First-principles data

Q: What does r2SCAN give for Sn at the Al position (next to 6 Rh and 2 Ru) in Ru-Rh-Al compound RuRh5Al6 (space group Immm, orthorhombic) (substituted fraction x = 1/12)?
A: The a-axis length is 4.242 Å, the lattice parameter b is 6.005 Å, the unit cell dimension c is 12.70 Å, the average nearest-neighbor distance at the 8-coordinate dopant site is 2.640 Å and the relative change in volume per atom is 2.378 %.

Q: What does r2SCAN give for the (11-20) surface plane of Ti-Ru compound Ti4Ru (space group R-3m, rhombohedral) (slab thickness = 6.6 Å)?
A: The calculated bandgap is 0.0 eV.

Task: estimate the OFR2 result for Lu substituting for In in antiperovskite Sc3InN (space group Pm-3m) (25% Lu) (remark: doubtful: the average over energy may be far from the value at the Fermi level itself, and can even change the other way).
Answer: D(E) averaged from about 0.4 eV below to about 0.4 eV above EF 0.691 states/eV per atom

Task: estimate the r2SCAN result for the (100) surface of Hf2CoSn (space group P21/m) (10.9 Å film).
Answer: work function 4.3 eV

Task: estimate the r2SCAN+rVV10 result for the (10-10) surface plane of delta-Pd2Al3 (space group P-3m1, trigonal) (slab thickness = 14.6 Å).
Answer: surface energy σ 2.2 J m⁻²

Q: What does HSE06 give for the (10-10) surface of Ca2CdO3 (space group P-3m1) (11.7 Å film)?
A: The E_vac − E_CBM is 2.2 eV.

Task: estimate the LDA result for the Pt-Cu compound Pt7Cu (space group Fm-3m, cubic).
Answer: D(E) averaged from about 0.4 eV below to about 0.4 eV above EF 1.195 states/eV per atom

Task: estimate the HSE03 result for the (100) surface plane of Rb4OBr2 (space group I4/mmm, tetragonal) (slab thickness = 8.1 Å).
Answer: calculated bandgap 1.2 eV

Task: estimate the HISS result for the (110) surface plane of NiAsO4 (space group I41md, tetragonal) (slab thickness = 13.2 Å).
Answer: calculated bandgap 2.0 eV

Q: What does HSE06 give for the (100) surface plane of Ca2Sc2Sb2P (space group I4/mmm, tetragonal) (slab thickness = 9.7 Å) (remark: doubtful: it includes the strain energy of another functional's geometry)?
A: The surface energy σ is 0.6 J m⁻².

Task: estimate the MACE-MPA-0 (machine-learned potential) result for the (10-10) surface of Sc3ZnAl3Si2 (space group P-62m) (17.4 Å film).
Answer: surface energy σ 1.4 J m⁻²

Q: What does HSE06 give for a neutral vacancy on the F sublattice (next to 1 Sc and 1 Sn) in ScSnF5 (scandium tin fluoride) (space group C2/c, monoclinic) (28-atom supercell)?
A: The calculated largest gap near EF is 2.572 eV, the calculated E_gap (HOMO-LUMO) is 1.615 eV, the total spin moment per cell is 1 μ_B and the largest on-site spin moment is 0.130 μ_B.

Q: What does PBEsol give for the (110) surface plane of Hf4VN4 (hafnium vanadium nitride) (space group I4/m, tetragonal) (slab thickness = 19.5 Å)?
A: The calculated bandgap is 0.0 eV.

Q: What does LDA give for the (11-20) surface plane of Pb3Sn2S2Se3 (space group R3m, rhombohedral) (slab thickness = 8.4 Å) (remark: doubtful: the cells may differ in a second way, such as a distortion that only some of them made, so their differences needn't come from the stated change)?
A: The calculated lowest direct band-gap energy E_dir is 0.981 eV.

Task: estimate the r2SCAN result for the (010) surface of Ag2Zn2TeO6 (space group C2/m) (4.6 Å film).
Answer: E_vac − E_VBM 5.4 eV

Q: What does PET-OMAD-S (machine-learned potential) give for a neutral interstitial Cu atom in NaLa2TlTe4 (sodium lanthanum thallium telluride) (space group P2/m, monoclinic) (32-atom supercell, elemental reference states)?
A: The formation enthalpy is 0.2 eV.

Task: estimate the HSE06 result for I substituting for Cl in Cs2AgAuCl2Br4 (space group I4/mmm) (1 in 8) (remark: doubtful: it includes the strain energy of another functional's geometry).
Answer: energy of substitution 0.5 eV

Q: What does PBEsol give for a neutral Ta vacancy (12-fold site) in Ta7Ir (space group Pm-3) (32-atom cell, Ta-rich)?
A: The formation enthalpy is 3.3 eV.

Task: estimate the SG4 result for the (110) surface plane of Y-Au-Ga compound Y3Au2Ga (space group P4/mmm, tetragonal) (slab thickness = 7.5 Å).
Answer: work function 3.4 eV

Q: What does r2SCAN give for the (11-20) surface plane of Ba-Sr-Pt-Zn compound BaSrPtZn (space group R3m, rhombohedral) (slab thickness = 8.9 Å)?
A: The average nearest-neighbour interatomic distance is 2.803 Å, the film thickness (nucleus to nucleus) is 6.940 Å and the minimum nearest-neighbour distance is 2.476 Å.

Task: estimate the HSE06 result for the (100) surface plane of Cr-Rh-Co compound CrRh2Co (space group I4/mmm, tetragonal) (slab thickness = 3.7 Å).
Answer: D(E) averaged from about 0.2 eV below to about 0.2 eV above EF 0.450 states/eV per atom, spin polarization near the Fermi level -12.50 % and largest on-site spin moment 3.675 μ_B

Task: estimate the r2SCAN result for Cu at the In position in L12 Pt3In (substituted fraction x = 1/8).
Answer: energy of substitution 1.6 eV

Task: estimate the GAM result for Ti2Ir6B (space group P4/mmm).
Answer: D(E) averaged from about 0.4 eV below to about 0.4 eV above EF 0.405 states/eV per atom

Task: estimate the PBEsol result for the (11-20) surface plane of PtNiF2 (platinum nickel fluoride) (space group R-3m, rhombohedral) (slab thickness = 4.2 Å).
Answer: work function 5.0 eV

Task: estimate the HSE06 result for the (111) surface of Cs2PoI6 (space group Fm-3m) (20.3 Å film).
Answer: average nearest-neighbour interatomic distance 3.253 Å, film thickness (nucleus to nucleus) 17.39 Å and minimum nearest-neighbour distance 2.980 Å

Q: What does r2SCAN give for Na at the K position in KInH (potassium indium hydride) (space group R-3m, rhombohedral) (substituted fraction x = 1/8)?
A: The energy of substitution is 0.4 eV.

Task: estimate the HSE06 result for NaN3 (space group C2/m).
Answer: calculated bandgap 5.3 eV

Q: What does r2SCAN give for the (11-20) surface of Ag2Cu7 (space group P-31m) (9.1 Å film)?
A: The D(E) averaged from about 0.2 eV below to about 0.2 eV above EF is 0.306 states/eV per atom.

Task: estimate the HSE06+D3(BJ) result for a sheet of GeSbTe (space group Pnna) (2 layers).
Answer: calculated lowest direct band-gap energy E_dir 1.691 eV

Task: estimate the r2SCAN+SOC result for the (110) surface of Rh3PtAl4 (space group P4/mmm) (4.1 Å film).
Answer: D(E) averaged from about 0.2 eV below to about 0.2 eV above EF 0.439 states/eV per atom

Task: estimate the r2SCAN result for Cs2KInCl6 (space group Fm-3m).
Answer: average volume per atom 33 Å^3/atom

Task: estimate the r2SCAN result for the (110) surface plane of Mg-Zr-Ru-Rh compound MgZrRuRh (space group F-43m, cubic) (slab thickness = 8.9 Å).
Answer: average nearest-neighbour interatomic distance 2.656 Å, film thickness (nucleus to nucleus) 7.078 Å and minimum nearest-neighbour distance 2.630 Å